{"formula": "Sn solute atom at the [001] symmetric tilt Σ5 (310) grain boundary in face-centred cubic Au", "case": "1 solute atom per 0.54 nm²", "xc": "r2SCAN", "remark": "this method missed its lab check", "E_seg,min (from a bulk Au substitutional site, negative if bound) [eV]": -0.59}